First-principles data

formula, system, theory, remark, Ga 2p binding energy relative to the average for gallium in the defect-free film [eV]
amorphous InGaZnO4 of low density (5.24 g/cm³), "Ga atom (neighbours O at 1.78, 1.84, 1.87 and 1.90 Å; nearest metal In at 2.98 Å; 2.31 Å from the defect) at interstitial H (charge +1; as a hydroxyl; nearest metals Ga at 2.3 Å, Zn at 2.6 Å, Zn at 2.8 Å, Ga at 3.3 Å and In at 3.5 Å)", HSE06 ΔSCF on r2SCAN geometries, "not checked against measurements; a learned potential made the glass; without the cell's charged background, about 0.2 eV higher per unit of positive charge", 0.48